DFT results

When trigonal F6HfLiRb (#163) is calculated with r²SCAN, the me* is 0.63 m₀.
We ran r2SCAN+U on monoclinic CaO12P3V2 (#5) and found that its me* is 26.00 m₀.
When triclinic I6In2NaTi (#1) is calculated with r2SCAN+U+rVV10, the me* is 4.70 m₀.
When triclinic AuO2Pb (#2) is calculated with r²SCAN, the me* is 0.45 m₀.
When NiPt2S4 (Fd-3m) is calculated with r²SCAN, the me* is 0.41 m₀.
When triclinic AgCl8PbSr2 (#2) is calculated with r2SCAN+rVV10, the me* is 14.00 m₀.
We ran r2SCAN+rVV10 on triclinic C22H4F10N4O2 (#2) and found that its me* is 1.60 m₀.
When PrGa3(BO3)4 (R32) is calculated with r²SCAN, the me* is 0.64 m₀.
When orthorhombic Ag2O5Te2 (#46) is calculated with r2SCAN+rVV10, the me* is 0.67 m₀.
When cubic Cl6Cs2IrK (#225) is calculated with r2SCAN+rVV10, the me* is 0.99 m₀.
When orthorhombic In2O5V (#63) is calculated with r2SCAN+U, the me* is 5.80 m₀.
When CsMn2SnBr8 (P-3) is calculated with r2SCAN+U+rVV10, the me* is 0.39 m₀.
When trigonal CdCl6CsY (#149) is calculated with r2SCAN+rVV10, the me* is 0.90 m₀.
We ran r2SCAN+rVV10 on Ag2InAlSe4 (I-4) and found that its me* is 0.13 m₀.
When triclinic C11H4F3NS (#2) is calculated with r2SCAN+rVV10, the me* is 9.70 m₀.
We ran r²SCAN on LaIrSe3 (Pnma) and found that its me* is 0.68 m₀.
We ran r2SCAN+rVV10 on PS2 (P21) and found that its me* is 0.98 m₀.
When trigonal Br6KPaTl (#163) is calculated with r2SCAN+rVV10, the me* is 18.00 m₀.
When Ni5Nb(PO4)6 (R3) is calculated with r2SCAN+U, the me* is 12.00 m₀.
When monoclinic AgBr2ClCs4 (#10) is calculated with r2SCAN+rVV10, the me* is 0.68 m₀.
We ran r²SCAN on GaS2BrO8 (C2/m) and found that its me* is 1.00 m₀.
We ran r2SCAN+rVV10 on monoclinic As2O6U (#12) and found that its me* is 17.00 m₀.
We ran r²SCAN on trigonal BaGaHSi (#156) and found that its me* is 0.36 m₀.
We ran r²SCAN on monoclinic Ca3P4U (#13) and found that its me* is 9.80 m₀.